DFT results

crystal; symmetry; method; result
ScCu4In; F-43m, no. 216; r2SCAN; V/N 14.4 Å³ per atom
Ba3Lu2O7; I4/mmm, no. 139; r2SCAN; "ρ 7.24 g/cm^3; signed distance to the hull of all other phases (positive above) 71 meV per atom; atomization energy per atom 5.89 eV atom⁻¹; DOS at E_F 0.33 per eV per atom"